crystal	space group	theory	result
PS4Y	P-1	r2SCAN+rVV10	electron occupation of the 4d subshell per yttrium atom 1.7; electron occupation of the 3p subshell per phosphorus atom 2.8; electron occupation of the 3p subshell per sulfur atom 4.6; occupied S 3p band centre relative to the VBM -2.22 eV
Dy4S12Si3	P21/c	r2SCAN meta-GGA	electron occupation of the 5d subshell per dysprosium atom 1.7; electron occupation of the 3p subshell per silicon atom 2.2; electron occupation of the 3p subshell per sulfur atom 4.7; occupied S 3p band centre relative to the VBM -2.26 eV
AuTa2	Fmmm	r2SCAN meta-GGA	electron occupation of the 5d subshell per tantalum atom 4.1; normalized first moment of the occupied Ta 5d projected density of states about EF -2.09 eV; electron occupation of the 5d subshell per gold atom 9.5; normalized first moment of the occupied Au 5d projected density of states about EF -5.37 eV
Ag8Pd4Sr	I4/mmm	r2SCAN meta-GGA	electron occupation of the 4d subshell per palladium atom 9.5; normalized first moment of the occupied Pd 4d projected density of states about EF -2.36 eV; electron occupation of the 4d subshell per silver atom 9.9; normalized first moment of the occupied Ag 4d projected density of states about EF -4.61 eV
HfNbTa14	Cmmm	r2SCAN meta-GGA	electron occupation of the 5d subshell per hafnium atom 3.1; normalized first moment of the occupied Hf 5d projected density of states about EF -1.76 eV; electron occupation of the 5d subshell per tantalum atom 4.0; normalized first moment of the occupied Ta 5d projected density of states about EF -1.69 eV; electron occupation of the 4d subshell per niobium atom 4.4; normalized first moment of the occupied Nb 4d projected density of states about EF -1.63 eV
Hf3PtAl3Ge2	P-62m	r2SCAN meta-GGA	electron occupation of the 5d subshell per hafnium atom 3.2; normalized first moment of the occupied Hf 5d projected density of states about EF -2.76 eV; electron occupation of the 5d subshell per platinum atom 8.9; normalized first moment of the occupied Pt 5d projected density of states about EF -5.07 eV; electron occupation of the 3p subshell per aluminum atom 2.2; normalized first moment of the occupied Al 3p projected density of states about EF -4.43 eV
BaCaMgSn2	I-4m2	r2SCAN meta-GGA	electron occupation of the 5p subshell per barium atom 6.0; normalized first moment of the occupied Ba 5p projected density of states about EF -14.21 eV; electron occupation of the 5s subshell per tin atom 1.6; normalized first moment of the occupied Sn 5s projected density of states about EF -7.21 eV; electron occupation of the 5p subshell per tin atom 4.0; normalized first moment of the occupied Sn 5p projected density of states about EF -1.74 eV
Sc3TiZr4	Pmm2	r2SCAN meta-GGA	electron occupation of the 3d subshell per scandium atom 1.9; normalized first moment of the occupied Sc 3d projected density of states about EF -1.03 eV; electron occupation of the 4d subshell per zirconium atom 3.1; normalized first moment of the occupied Zr 4d projected density of states about EF -1.22 eV; electron occupation of the 3d subshell per titanium atom 2.9; normalized first moment of the occupied Ti 3d projected density of states about EF -1.03 eV
BiGd	Fm-3m	r2SCAN+rVV10	electron occupation of the 5d subshell per gadolinium atom 2.0; electron occupation of the 4f subshell per gadolinium atom 7.1; normalized first moment of the occupied Gd 4f projected density of states about EF -5.86 eV; electron occupation of the 6s subshell per bismuth atom 1.6; normalized first moment of the occupied Bi 6s projected density of states about EF -10.69 eV; electron occupation of the 6p subshell per bismuth atom 3.8
Ba6SbSe2I3	C2/m	r2SCAN+rVV10	electron occupation of the 5p subshell per barium atom 6.0; normalized first moment of the occupied Ba 5p projected density of states about EF -14.92 eV; electron occupation of the 5s subshell per antimony atom 1.8; normalized first moment of the occupied Sb 5s projected density of states about EF -8.97 eV; electron occupation of the 5p subshell per antimony atom 5.0; normalized first moment of the occupied Sb 5p projected density of states about EF -2.15 eV
CuIn2Se4	C2/m	r2SCAN+rVV10	electron occupation of the 3d subshell per copper atom 9.6; normalized first moment of the occupied Cu 3d projected density of states about EF -2.57 eV; electron occupation of the 5s subshell per indium atom 1.0; normalized first moment of the occupied In 5s projected density of states about EF -6.17 eV; electron occupation of the 5p subshell per indium atom 1.6; electron occupation of the 4p subshell per selenium atom 4.5
C12H8Cl2N4Ni	Fdd2	r2SCAN+rVV10	electron occupation of the 1s subshell per hydrogen atom 0.7; occupied H 1s band centre relative to the VBM -6.47 eV; electron occupation of the 3p subshell per chlorine atom 5.6; occupied Cl 3p band centre relative to the VBM -2.11 eV
AlGa7Zn4	P-3m1	r2SCAN meta-GGA	electron occupation of the 3p subshell per aluminum atom 1.9; normalized first moment of the occupied Al 3p projected density of states about EF -4.89 eV
Ca2Zn(PO4)2·2H2O	P-1	r2SCAN meta-GGA	electron occupation of the 3d subshell per zinc atom 10; occupied Zn 3d band centre relative to the VBM -3.87 eV; electron occupation of the 1s subshell per hydrogen atom 0.4; occupied H 1s band centre relative to the VBM -7.73 eV; electron occupation of the 3p subshell per phosphorus atom 1.0; occupied P 3p band centre relative to the VBM -4.77 eV
FeSbTe	Pmn21	r2SCAN meta-GGA	electron occupation of the 3d subshell per iron atom 7.0; normalized first moment of the occupied Fe 3d projected density of states about EF -2.21 eV; electron occupation of the 5s subshell per antimony atom 1.7; normalized first moment of the occupied Sb 5s projected density of states about EF -9.67 eV; electron occupation of the 5p subshell per antimony atom 3.3; normalized first moment of the occupied Sb 5p projected density of states about EF -3.52 eV
Au2BaGaZn	I-4m2	r2SCAN meta-GGA	electron occupation of the 5p subshell per barium atom 6.0; normalized first moment of the occupied Ba 5p projected density of states about EF -13.66 eV; electron occupation of the 5d subshell per gold atom 9.7; normalized first moment of the occupied Au 5d projected density of states about EF -4.83 eV; electron occupation of the 3d subshell per zinc atom 10; normalized first moment of the occupied Zn 3d projected density of states about EF -7.56 eV
Au3GaGe4Sr2	P-4m2	r2SCAN meta-GGA	electron occupation of the 4s subshell per germanium atom 1.6; normalized first moment of the occupied Ge 4s projected density of states about EF -8.53 eV; electron occupation of the 4p subshell per germanium atom 3.1; normalized first moment of the occupied Ge 4p projected density of states about EF -3.31 eV
CrF4In	C2/c	r2SCAN+U	electron occupation of the 2p subshell per fluorine atom 5.6; occupied F 2p band centre relative to the VBM -5.74 eV
LaIrGeN	P4/nmm	r2SCAN meta-GGA	electron occupation of the 5d subshell per lanthanum atom 1.6; normalized first moment of the occupied La 5d projected density of states about EF -3.32 eV; electron occupation of the 4f subshell per lanthanum atom 0.2; normalized first moment of the occupied La 4f projected density of states about EF -2.45 eV; electron occupation of the 5d subshell per iridium atom 8.1; normalized first moment of the occupied Ir 5d projected density of states about EF -3.18 eV
RbPbNbO4	P21/m	r2SCAN meta-GGA	electron occupation of the 4d subshell per niobium atom 2.7; occupied Nb 4d band centre relative to the VBM -2.67 eV; electron occupation of the 2p subshell per oxygen atom 4.9; occupied O 2p band centre relative to the VBM -1.60 eV
C3Ti4Zn3Zr2	C2/c	r2SCAN meta-GGA	electron occupation of the 2p subshell per carbon atom 3.3; normalized first moment of the occupied C 2p projected density of states about EF -3.35 eV
CeYC2Br2	Cm	r2SCAN+rVV10	electron occupation of the 5d subshell per cerium atom 2.0; electron occupation of the 4f subshell per cerium atom 1.1; normalized first moment of the occupied Ce 4f projected density of states about EF -0.56 eV; electron occupation of the 4d subshell per yttrium atom 1.8; electron occupation of the 2p subshell per carbon atom 3.0; electron occupation of the 4p subshell per bromine atom 5.3
AgLa2O6Pd	P-1	r2SCAN meta-GGA	electron occupation of the 4d subshell per silver atom 9.4; occupied Ag 4d band centre relative to the VBM -3.65 eV; electron occupation of the 5d subshell per lanthanum atom 1.1; occupied La 5d band centre relative to the VBM -3.24 eV; electron occupation of the 4f subshell per lanthanum atom 0.2; occupied La 4f band centre relative to the VBM -2.19 eV
Rh3AgZn4	P4/mmm	r2SCAN meta-GGA	electron occupation of the 4d subshell per rhodium atom 8.8; normalized first moment of the occupied Rh 4d projected density of states about EF -2.01 eV; electron occupation of the 4d subshell per silver atom 9.8; normalized first moment of the occupied Ag 4d projected density of states about EF -5.37 eV; electron occupation of the 3d subshell per zinc atom 10; normalized first moment of the occupied Zn 3d projected density of states about EF -7.06 eV